LDA predicts that CaHgF₄ (P4/mmm) has an alloy formation enthalpy from the Fm-3m parent compounds CaF₂ and HgF₂ of 3.620 meV/atom.